Computed values

Crystal, Space group, System, Theory, Result
β-Cu2BaS2, -, ε_biax = +3% in the (001) plane, DFT (PBEsol), E_strain 10.72 meV per atom
AlBP2, P3m1, ε_biax = +1% in the (11-20) plane, PET-OMat-S (machine-learned potential), E_strain 2.619 meV per atom; mean in-plane stress (negative in compression) 2.573 GPa
rock-salt PbSe, Fm-3m, -0.8% biaxial strain in the (001) plane, PBEsol+SOC, E_strain 1.791 meV per atom; mean in-plane stress (negative in compression) -1.257 GPa
zinc blende AlP, -, under uniaxial strain of +2% in the [111] direction, PET-OMAD-S (machine-learned potential), E_strain 3.494 meV per atom; longitudinal stress in uniaxial tension (+) or compression (−) 2.738 GPa
rock-salt ScN, Fm-3m, +1% uniaxial strain along [001], PET-OMAD-S (machine-learned potential), E_strain 1.252 meV per atom; longitudinal stress in uniaxial tension (+) or compression (−) 3.535 GPa
CaC2-I, I4/mmm, "+3% uniaxial strain along [110], other dimensions held", PW91, E_strain 3.681 meV per atom; longitudinal stress in uniaxial tension (+) or compression (−) 2.514 GPa
CuAu-ordered AlGaAs2, P-4m2, "+1.6% strain along the [001] axis, no transverse cell relaxation", CHGNet 0.3.0 (machine-learned potential), E_strain 1.112 meV per atom; longitudinal stress in uniaxial tension (+) or compression (−) 0.936 GPa
HfSiC2, R3m, under uniaxial strain of -1% in the [0001] direction, MACE-MPA-0 (machine-learned potential), E_strain 0.965 meV per atom; longitudinal stress in uniaxial tension (+) or compression (−) -2.302 GPa
Be2C, Fm-3m, "+3% biaxial strain in the (001) plane, other dimensions held", PET-OMat-S (machine-learned potential), E_strain 20.76 meV per atom; mean in-plane stress (negative in compression) 15.02 GPa
PtNa2H4, I4/mmm, "+2% (001) biaxial strain, out-of-plane dimension fixed", PET-OMAD-S (machine-learned potential), E_strain 1.995 meV per atom; mean in-plane stress (negative in compression) 1.195 GPa
MgO, Fm-3m, -1.6% uniaxial strain along [001], rigid-ion Morse (force field), E_strain 1.963 meV per atom; longitudinal stress in uniaxial tension (+) or compression (−) -4.239 GPa
zinc blende GaSb, F-43m, "-3.6% (001) biaxial strain, out-of-plane dimension fixed", PET-MAD-S 1.6 (machine-learned potential), E_strain 28.18 meV per atom; mean in-plane stress (negative in compression) -4.748 GPa
NaNCO, R3m, "+2.4% (0001) biaxial strain, out-of-plane dimension fixed", DFT (r2SCAN), E_strain 2.128 meV per atom; mean in-plane stress (negative in compression) 1.190 GPa
gamma-Mg2GeO4, -, ε_biax = +0.75% in the (001) plane, rigid-ion Morse (force field), E_strain 0.917 meV per atom; mean in-plane stress (negative in compression) 1.865 GPa
PtS, P42/mmc, under uniaxial strain of +0.5% in the [001] direction, DFT (PBE), E_strain 0.256 meV per atom; longitudinal stress in uniaxial tension (+) or compression (−) 0.867 GPa
fcc Pd, -, ε_biax = -2% in the (001) plane, MEAM (force field), E_strain 6.125 meV per atom; mean in-plane stress (negative in compression) -3.533 GPa